Calculated properties

Calculations on boron carbide (space group Cm) with r2SCAN+rVV10 yield a calculated Kane energy E_P of the lowest direct interband transition of 0.02 eV.